Computed values

formula; functional; shortest bond from adsorbate C to surface Ir [Å]; longest C-C bond length within the adsorbate [Å]
adsorbed cyclo-C(C)CHCHCHCH on the (211) surface of iridium; rev-vdW-DF2; 1.99; 1.48